Simulation summary

Task: estimate the mBEEF result for Ir-site Au (AuIr) in ZrIr₂Zn [Fm3̄m] (1 out of 16).
Answer: N(E) within ~0.4 eV of E_F 0.341 states/eV per atom

Task: estimate the PBEsol result for a (1 0 0)-oriented surface of GaAl₂P₂Sb [I4̄m2] (6.0 Å slab).
Answer: computed electronic band gap 0.0 eV

Q: What does EAM (force field) give for Zr4Co [Ibam]?
A: The bulk modulus K is 111 GPa.

Task: estimate the PBEsol result for Ba₂SrRu₃O₉ [R3̄m].
Answer: enthalpy of formation -1.9 eV/atom